a Si vacancy near the interface of pseudomorphic Si0.5Ge0.5 on Si(001), 7.5 Å into the Si from interface 1, at a site bonded to 4 Si / r2SCAN (remark: one site in one model; shallow levels aren't counted) / stable defect charge at E_F − E_V = 0, with E_V that of Si₀.₅Ge₀.₅ 0.00 e / stable charge state for the Fermi level at the Si₀.₅Ge₀.₅ conduction band minimum -2 e